Calculated properties

Crystal, Case, Functional, Remark, Thermodynamic transition level ε(0/-1) relative to the 4H-SiC valence band maximum [eV]
interstitial hydrogen close to the interface of nitridated SiO2 on the polar faces of 4H-SiC, "1.5 Å into the amorphous SiO2 from interface 1, the Si face, (0001), of 4H-SiC against nitrided SiO2, bonded to 1 C at charge +2, bonded to 1 C at charge -1", TASK, one site in one model; includes a wider rearrangement of the stack; the same calculation in HSE06 missed its lab check, 2.58